Calculated properties

HSE06 run on NbLa₂LiO₆ (R3, rhombohedral) finished: volume = 12.7 Å³ per atom